First-principles data

## triclinic C8H19NO8 (space group P-1, No. 2)
r2SCAN+rVV10 results
nearest neighbours (H–O): 0.98 Å
nearest neighbours (H–N): 1.03 Å
nearest neighbours (C–H): 1.09 Å
nearest neighbours (C–O): 1.22 Å